First-principles data

1. iridium diphosphide (IrP$_{2}$) (space group P2$_{1}$/c, monoclinic), (010)-oriented surface, 11.6 Å thick film: HISS calculated minimum direct band gap 0.930 eV
2. MgV$_{2}$O$_{4}$ (space group R3m, rhombohedral), neutral magnesium vacancy defect ($\mathrm{Va_{Mg}}$) (6-fold site), 28 atoms/cell: DFT-HSE06 density of states within about 0.4 eV of the Fermi energy 0.083 states/eV per atom, spin polarization ratio near the Fermi energy 100 %, total spin magnetic moment of the cell 14 Bohr magnetons, maximum atom-resolved spin moment 1.626 Bohr magnetons
3. LaRh2CoGa4 (space group R-3m), neutral Rh interstitial, 32-atom cell: DFT-r2SCAN maximum atomic displacement in the host lattice 0.360 Å
4. Ti2AlC MAX phase (space group P63/mmc), Sn substituting for Al, 12.5% Sn: DFT-HSE06 density of states within about 0.4 eV of the Fermi energy 0.267 states/eV per atom
5. LiCdInTe2Se (space group P1): DFT-r2SCAN polycrystalline shear modulus in the Voigt-Reuss-Hill approximation 13.35 GPa, polycrystalline Young's modulus (Hill) 34.97 GPa, mixing enthalpy with respect to Cm LiCdInSe$_{3}$ and Cm LiCdInTe$_{3}$ -6.585 meV/atom, Poisson's ratio from the Hill-averaged bulk and shear moduli 0.310, longitudinal wave velocity of the polycrystalline aggregate 3.115 km s⁻¹, transverse acoustic velocity v$_{T}$ in polycrystalline form 1.635 km s⁻¹
6. MgRu2Ge2 (space group P4/mbm), neutral Mg-on-Ru antisite, 30-atom cell: DFT-r2SCAN average displacement of first-nearest-neighbor atoms away from the defect site 0.135 Å, maximum atomic displacement in the host lattice 0.159 Å
7. YLuO$_{3}$ (space group R$\bar{3}$, rhombohedral), (0001)-oriented surface, 19.8 Å thick film: HISS calculated minimum direct band gap 4.143 eV
8. HfZr$_{2}$Ti$_{2}$N$_{5}$ (space group I4mm, tetragonal), (110)-oriented surface, 8.9 Å thick film: DFT-HSE06 calculated energy band gap 0.00 eV
9. Ta (space group Im-3m), Cu substituting for Ta, 1 in 32: HSEsol (remark: doubtful) density of states within about 0.4 eV of the Fermi energy 0.986 states/eV per atom
10. Y$_{3}$Se$_{2}$ (space group R$\bar{3}$c, rhombohedral), (10$\bar{1}$1)-oriented surface, 14.2 Å thick film: PET-OMAD-S (machine-learned potential) γ$_{surf}$ 0.88 J m-2
11. YScIn$_{2}$N$_{4}$ (space group I4/mmm, tetragonal), neutral fluorine interstitial defect ($\mathrm{F_{i}}$), 32 atoms/cell: DFT-r2SCAN maximum atomic displacement in the host lattice 1.629 Å
12. Ba$_{3}$SrO$_{4}$ (space group Amm2, orthorhombic): DFT-PBEsol one-third of the trace of the high-frequency dielectric tensor 3.541, static refractive index n(0) averaged over directions 1.882
13. ScSb$_{5}$Se$_{3}$Te$_{6}$ (space group Cm, monoclinic): DFT-r2SCAN (remark: doubtful: it includes the strain energy of another functional's geometry) E$_{f}$ -0.43 eV per atom
14. Sc$_{3}$MnAl$_{3}$Si$_{2}$ (space group P$\bar{6}$2m, hexagonal), (10$\bar{1}$0)-oriented surface, 11.4 Å thick film: DFT-r2SCAN (remark: not the ground state) γ$_{surf}$ 1.55 J m-2
15. ScIrCoSn (space group F$\bar{4}$3m, cubic), (110)-oriented surface, 4.4 Å thick film: DFT-HSE06 work function Φ 3.57 eV
16. CdHgZnTe3 (space group P3m1), neutral Te vacancy (site 6 of 6), 36-atom cell, from the pure elements: r2SCAN+rVV10+SOC (remark: doubtful: it includes the strain energy of another functional's geometry) formation energy 2.63 eV
17. Mo$_{5}$Ir$_{4}$Ni (space group P4/mmm, tetragonal): DFT-r2SCAN lattice constant a 2.737 Å, c lattice constant 19.24 Å, density ρ 15.06 g/cm3, mean nearest-neighbour distance 2.710 Å, closest atom–atom distance 2.648 Å
18. Sc$_{2}$VC$_{2}$ (space group C2/c, monoclinic), (010)-oriented surface, 4.8 Å thick film: DFT-HSE06 work function Φ 3.07 eV
19. Cs$_{2}$Sr$_{2}$PAs (space group P4mm, tetragonal), silicon atom occupying an arsenic lattice site (SiAs), doped with 25% silicon: optB86b-vdW total spin magnetic moment of the cell 1 Bohr magnetons
20. Cr$_{2}$CoB$_{2}$ (space group P4/mbm, tetragonal), (101)-oriented surface, 5.2 Å thick film: HISS (remark: doubtful: it includes the strain energy of another functional's geometry) γ$_{surf}$ 2.79 J m-2
21. CaAu2In (space group P63/mmc), (10-10) surface, 4.1 Å film: DFT-r2SCAN calculated energy band gap 0.00 eV
22. NbSi (space group P2$_{1}$3, cubic), (001)-oriented surface, 5.0 Å thick film: optB88-vdW (remark: doubtful: it includes the strain energy of another functional's geometry) γ$_{surf}$ 2.05 J m-2
23. Ti$_{2}$Fe$_{2}$RhPtAl$_{2}$ (space group P$\bar{4}$m2, tetragonal), silicon atom occupying an aluminum lattice site (SiAl), 1-in-8 replacement: DFT-r2SCAN density of states within about 0.4 eV of the Fermi energy 0.378 states/eV per atom, spin polarization ratio near the Fermi energy 61.56 %, total spin magnetic moment of the cell 5.003 Bohr magnetons, maximum atom-resolved spin moment 1.365 Bohr magnetons
24. YAuO$_{2}$ (space group P6$_{3}$/mmc, hexagonal): HSE06@PBE calculated minimum direct band gap 3.474 eV